First-principles data

Task: estimate the r2SCAN + harmonic transition-state theory result for $\mathrm{P_{i}}$ diffusion in zirconium disilicide (space group Cmcm, #63) (P on the Si site with that atom kicked out in the ground state, along the fastest diffusion direction, [100], PH$_{3}$ and H$_{2}$ at 1 bar each, assuming a dilute solution and no compound formation) (remark: not checked against measurements; one saddle of the network is mostly a move of host atoms, with an assumed prefactor; a lower path may have been missed).
Answer: base-10 logarithm of the permeability in atoms per meter per second at 100 °C -30.7, base-10 logarithm of the permeability in atoms per meter per second at 400 °C -6.8 and base-10 logarithm of the permeability in atoms per meter per second at 800 °C 4.4

Task: estimate the PBEsol + harmonic transition-state theory on rescaled r2SCAN geometries and vibrations result for $\mathrm{I_{i}}$ diffusion in titanium monosilicide (space group Pnma, #62) (I on the Si site with that atom kicked out in the ground state, along the fastest diffusion direction, [100], HI and H$_{2}$ at 1 bar each, assuming a dilute solution and no compound formation) (remark: not checked against measurements; the lowest interstitial has a host atom off its site, which may take a high barrier to reach; in the undisturbed crystal it would dissolve less, bind to vacancies much more strongly and perhaps move faster; the small cell strains the interstitial, raising its energy; the small cell strains the saddle, raising its energy; one saddle of the network is mostly a move of host atoms, with an assumed prefactor).
Answer: base-10 logarithm of the permeability in atoms per meter per second at 100 °C -112.6, base-10 logarithm of the permeability in atoms per meter per second at 400 °C -54.8 and base-10 logarithm of the permeability in atoms per meter per second at 800 °C -28.0

Q: What does r2SCAN+rVV10 + harmonic transition-state theory on rescaled r2SCAN geometries and vibrations give for P migration by the interstitial mechanism in Al (space group Fm-3m) (under 1 bar each of PH3 and H2, as if the solution stayed dilute and no compound formed) (remark: not checked against measurements; the barrier differs much at the rougher settings that chose the path)?
A: The base-10 logarithm of the permeability in atoms per meter per second at 100 °C is -13.0, the base-10 logarithm of the permeability in atoms per meter per second at 400 °C is 2.9 and the base-10 logarithm of the permeability in atoms per meter per second at 800 °C is 10.5.

Q: What does r2SCAN + harmonic transition-state theory give for $\mathrm{Br_{i}}$ diffusion in intermetallic IrAl (space group Pm$\bar{3}$m, #221) (at 1 bar Br$_{2}$, assuming a dilute solution and no compound formation) (remark: not checked against measurements; the real crystal is probably full of vacancies, unlike this ideal one; the small cell strains the interstitial, raising its energy; the small cell strains the saddle, raising its energy)?
A: The base-10 logarithm of the permeability in atoms per meter per second at 100 °C is -147.5, the base-10 logarithm of the permeability in atoms per meter per second at 400 °C is -74.1 and the base-10 logarithm of the permeability in atoms per meter per second at 800 °C is -39.9.

Task: estimate the r2SCAN+rVV10 + harmonic transition-state theory on rescaled r2SCAN geometries and vibrations result for $\mathrm{He_{i}}$ diffusion in intermetallic Ru$_{2}$Al$_{3}$ (space group I4/mmm, #139) (highest value over in-plane directions of (001), 1 bar of He, hypothetical dilute solution without any compound forming) (remark: not checked against measurements; reaching this path from the most stable site may cost more).
Answer: base-10 logarithm of the permeability in atoms per meter per second at 100 °C -48.7, base-10 logarithm of the permeability in atoms per meter per second at 400 °C -19.8 and base-10 logarithm of the permeability in atoms per meter per second at 800 °C -6.4